a-InGaZnO4 functionalized with OH at 6.9 groups/nm², C atom (in C7H12NOZr; bonded to 3 H and N; one of 2 alike) of the adsorbed product of the step O-Zr(C5H5)(NMe2)2* + H2O → O-Zr(C5H5)(NMe2)(OH)* + HNMe2 (earlier: ZrCp(NMe2)3 binds at O-H and loses NMe2 as HNMe2), 0.86 nm⁻² coverage; HSE06 ΔSCF on r2SCAN+rVV10 geometries (remark: not checked against measurements; one small patch, and a learned potential made the glass; the surface is metastable, as it has a lower form; the product may have lower forms); C 1s binding energy shift with respect to C bound to 3 H and one N in gas-phase CpZr(NMe2)3: -0.44 eV
interstitial H in amorphous In-Ga-Sn-Zn oxide (In:Ga:Sn:Zn = 2:1:1:2), 145-atom sample no. 2; r2SCAN + transition-state theory (remark: a learned potential made the glass; the activation energy is too high, to judge by measurements on In-Ga-Zn oxides); Arrhenius E_a of defect diffusivity D, charge +1, 100–400 °C: 1.29 eV; log10 of the diffusion pre-exponential factor D_0 in cm²/s, charge state +1, 100 to 400 °C: -1.2
reaction N2H4* → 2 NH2* on Ru(10-15) precovered with 0.6 cymene per nm², 1.69 nm² cell, cymene: p-cymene; harmonic transition-state theory on r2SCAN+rVV10//rev-vdW-DF2 (remark: the same calculation in rev-vdW-DF2 missed its lab check on clean surfaces' barriers; the search may have missed a lower arrangement of the layer); log10 k_f(200 °C) in s⁻¹: 8.1; log10 k_f(300 °C) in s⁻¹: 9.1; log10 k_f(400 °C) in s⁻¹: 9.7; base-10 logarithm of the per-site reverse rate constant in s⁻¹ at 300 °C and unit coverages: -15.4
bare rutile GeO2(110), ordered monolayer of the alcohol C8H18O (R-OH → RO* + H*, R = octyl, H* on a surface anion), 2.8 molecules per nm², 1 per cell; rev-vdW-DF2 (remark: this kind of calculation missed its lab check; sensitive to the slab's thickness; such tilts were far too large); off-normal tilt of the molecular chains: 60 °
AlClI adsorbate on NiAl(100), Al-terminated; r2SCAN+rVV10//rev-vdW-DF2 (remark: the same calculation in rev-vdW-DF2 missed its lab check; some starts fell apart, so it may be short-lived); formation energy taking Al(s), HCl(g), HI(g) and H2(g) as the reference states: -3.92 eV
dissociation of adsorbed MoF6 into MoF5* and F* on Si-terminated Mo3Si(110) bearing 3.0 N(CH3)2 per nm², slab area 1.35 × 10⁻¹⁴ cm² per cell; harmonic transition-state theory on optB88-vdW//rev-vdW-DF2 (remark: the same calculation in rev-vdW-DF2 missed its lab check on clean surfaces' barriers; the layer rearranges into a higher form than its reference, and a lower one may exist; any barrier to entering the layer is left out; may be too fast, as any rise to the separated fragments isn't counted); log10 of the unblocked reaction probability per gas-surface encounter at 300 °C (no blocking by the layer): 0.0
AlN (aluminium nitride) (F-43m, cubic), interstitial Na at the intrinsic stacking fault on (111), +1 charge state, referenced to its preferred bulk site on the energetically favored side of the polar fault; r2SCAN (VASP) (remark: not checked against measurements; uncertain by about 0.02 eV from the potential step across the fault); site energy E_site for a position adjacent to 4 Al and 6 N, offset 11.0 Å from the middle of the fault toward the cation-polar face: 0.003 eV; defect site energy at a distance of 11.6 Å from the central plane of the fault in the cation-face direction (coordination: 4 N): 0.091 eV; relative defect energy ΔE at a site neighbouring 4 N, 13.6 Å from the fault mid-plane on the anion-face side: 0.605 eV
a-InGaZnO (In:Ga:Zn = 1:1:2), In atom (bonded to 6 O; 3.68 Å from the defect) at an O vacancy (charge 0; the missing O was bonded to 1 In, 1 Ga and 2 Zn; nearest metals Ga at 1.6 Å, In at 1.6 Å, Zn at 2.7 Å, Zn at 2.9 Å and Ga at 3.1 Å); HSE06 on r2SCAN geometries (remark: such values missed their lab check, which had only other elements; a learned potential made the glass); ¹¹⁵In quadrupolar coupling constant C_Q: -176 MHz
MoP (molybdenum monophosphide) (P-6m2, hexagonal), Ga diffusion via vacancies, P-substitutional, in a pair with V_P, rich limits at Δμ_i = 0 or zero vacancy formation energy, whichever is reached first, without other compounds; DFT (r2SCAN) (remark: this method missed its lab check; diffusion in real samples may be far faster); Q with thermal equilibrium vacancies (Mo-rich limit): 3.75 eV; Q with thermal equilibrium vacancies (P-rich limit): 5.16 eV
CH3O/Rh(111) with 1.3 acac nm⁻² preadsorbed, 1.57 nm² cell, acac: acetylacetonate; r2SCAN+rVV10//rev-vdW-DF2 (remark: the same calculation in rev-vdW-DF2 missed its lab check on clean surfaces; the slab's lower magnetic state isn't used); formation energy (gas-phase references: CH4, H2O, H2): 0.77 eV
ZrSi2 (zirconium disilicide) (Cmcm, orthorhombic), O-vacancy pair (O(i)–Va(Zr)); LAK + defect scattering theory (remark: not checked against measurements; another form has nearly the same energy); direction-averaged residual resistivity per atomic percent in the dilute limit: 77.7 μΩ cm per at.%
ordered Hf0.5Zr0.5O2 (Pc, monoclinic), La-Si pair (LaZr–SiHf), polar orthorhombic phase, Hf and Zr in alternate (001) planes, charge 0, spin 1/2, about C1 symmetry, nucleus: La with 8 O at 2.31 to 2.72 Å, part of the defect, 4.41 Å from the atom with the most spin; r2SCAN on HSE06 geometries (remark: a lower, rearranged state exists); N↑ − N↓ in the atom's Voronoi cell: 0.000 electrons
α-Al2O3 (R-3c), Cl on O's site next to La on Al's site, charge 0, spin 1/2, about C1 symmetry, nucleus: La with 8 O at 2.16 to 2.81 Å and 1 Cl at 2.61 Å, part of the defect and with the most spin; hybrid DFT (HSE06) (remark: this charge is never the stable one); N↑ − N↓ in the atom's Voronoi cell: 0.305 electrons; s contribution to the site's PAW-sphere spin magnetisation: 0.004 electrons; p-orbital spin population in the atom's PAW sphere: 0.008 electrons; N_d↑ − N_d↓ in the atom's PAW sphere: 0.128 electrons; f component of the site's PAW-sphere spin magnetisation: 0.125 electrons
zinc blende indium monophosphide (F-43m, cubic), P self-interstitial (P(i)), μ_tot(q = +1) = 0 μB, μ_tot(q = 0) = 1 μB; HISS (remark: a lower electronic state was found; one vibration describes it poorly; from an extrapolated curve; such barriers missed their lab check, and real ones can be far lower); classical e⁻ capture barrier (CCD curve crossing, q_initial = +1): 0.18 eV; Marcus activation energy for electron capture by the defect in charge state +1: 0.03 eV
α-cristobalite SiO2(101) with 4.9 single silanols per nm², C atom (in C8H17CoN2; bonded to 2 N and C) of the adsorbed product of the step O-H* + Co(iPr-amd)2 → O-Co(iPr-amd)* + HiPr-amd (iPr-amd = N,N'-diisopropylacetamidinato), coverage 0.61 per nm²; r2SCAN on r2SCAN+rVV10 geometries (remark: the product may have lower forms); ground-state q_Bader(C): 1.17 e
RuO4 adsorption on fluorinated rutile-phase SnO2(110) (4.7 F_t and 4.7 F_br per nm²), intact molecule, surface coverage 0.78 nm^-2; RPBE-D3//r2SCAN+rVV10 (remark: not checked against measurements; depends on the slab's thickness); adsorption energy, defined as E(adsorbate/surface) − E(surface) − E(free adsorbate): -0.34 eV
amorphous In-Zn-O with In:Zn = 1:2, O atom (neighbours Zn at 1.97 Å (which has 4 O), Zn at 1.97 Å (5 O), In at 2.16 Å (5 O), In at 2.21 Å (5 O); 3.61 Å from the defect) at an O vacancy (charge +2; the missing O was bonded to 2 In and 2 Zn; nearest metals Zn at 2.1 Å, Zn at 2.3 Å, In at 2.4 Å, In at 2.4 Å and Zn at 2.8 Å); HSE06 ΔSCF on r2SCAN geometries (remark: not checked against measurements; a learned potential made the glass; includes a lasting rearrangement of the glass; without the cell's charged background, about 0.2 eV higher per unit of positive charge); oxygen 1s core-level binding energy minus its mean value in the film without defects: -0.11 eV
hexagonal gallium mononitride, Fe-F pair (Fe(Ga)–F(i)), charge -1, spin 5/2, about Cs symmetry, nucleus: Fe with 1 F at 1.95 Å and 4 N at 1.98 to 2.06 Å, part of the defect and with the most spin; r2SCAN on HSE06 geometries; N↑ − N↓ in the atom's Voronoi cell: 4.026 electrons
lone Ga ad-atom on Fe(100); RPBE (remark: the same calculation in r2SCAN+rVV10 missed its lab check on barriers); minimum activation energy for surface diffusion by hopping: 0.658 eV; activation energy for adatom exchange with a surface atom: 0.659 eV
ZrO2 in the antipolar orthorhombic phase, space group Pbca (No. 61), polar-phase (101) in-plane lattice, ε_∥ = 0%, this phase in its lowest-energy epitaxial orientation; r2SCAN+rVV10; effective number of nearest neighbors of Zr: 6.9; average length of bonds to Zr: 2.152 angstrom; effective number of nearest neighbors of O: 3.5; average length of bonds to O: 2.150 angstrom
slab model of the orthorhombic Pca21 Hf0.5Zr0.5O2 (010) surface (free-standing, 6 cation layers), polar axis c, Hf and Zr in alternate planes, 2×1 cell, bare, doped with 1 La for Hf and 1 interstitial H per 53 Å² cell, dopants in the second cation layer; PBEsol on r2SCAN+rVV10 geometries (remark: not checked against measurements); solution energy relative to hexagonal La2O3, H2O and monoclinic HfO2: -0.973 eV per La; ΔE_vac(doped) − ΔE_vac(undoped) with ΔE_vac taken as dopant-side face minus far face: -0.03 eV
amorphous In-Ga-Zn oxide (In:Ga:Zn = 4:2:3), In atom (neighbours O at 2.07, 2.12, 2.19, 2.26 and 2.37 Å; H at 2.06 Å; nearest metal Ga at 3.16 Å; 2.06 Å from the defect) at an O vacancy with one H 2.8 Å away (charge 0; as H on metal; the missing O was bonded to 2 In and 1 Ga; the metals nearest to the vacant site are Ga at 1.8 Å, Ga at 2.3 Å, In at 2.4 Å, Zn at 2.5 Å and In at 2.9 Å); HSE06 on r2SCAN geometries (remark: not checked against measurements; a learned potential made the glass; it may ionize in a larger cell; this method's Ga and In couplings were 30 to 70% too small in two measured radicals; the isotropic part lacks core polarization; this form is never the stable one in HSE06); isotropic hyperfine constant A_iso of ¹¹⁵In: 130 MHz; smallest-magnitude principal value of the ¹¹⁵In hyperfine tensor: 119 MHz; intermediate-magnitude principal value of the ¹¹⁵In hyperfine tensor: 120 MHz; largest-magnitude principal value of the ¹¹⁵In hyperfine tensor: 152 MHz
h-BN-like Zn0.67Mg0.33O with 4.17% Sr substitution on the cation sublattice, layers constrained to be planar, cell and ions relaxed to zero stress, single Zn30Mg16Sr2O48 SQS cell; DFT-PBEsol (remark: not checked against measurements); a: 3.473 angstrom; cell parameter c: 4.411 angstrom
transition state of the gas-phase ligand exchange Al(CH3CH(CH3)O)(CH3)2 + SiCl(CH3)3 → Al(CH3)2Cl + Si(CH3)3(OCH(CH3)2), on the singlet potential energy surface; ωB97X-D3(BJ); Si-O distance (forming bond): 2.12 angstrom; Mayer bond order of the forming Si-O bond: 0.39